Calculated properties

- alpha-Al2O3 in R-3c, F on O's site next to Mg on Al's site, charge +1, spin 1/2, about C1 symmetry, nucleus: Al with 6 O at 1.85 to 1.95 Å, 1.94 Å from the atom with the most spin: r2SCAN on HSE06 geometries (remark: HSE06, which gave the structure, may spread the hole too far) ²⁷Al CQ 3.30 MHz, integrated spin magnetization in the atom's Voronoi volume -0.005 electrons